crystal, space group, theory, average volume per atom [Å³/atom]
W2Ni, Fm-3m, DFT (LDA), 15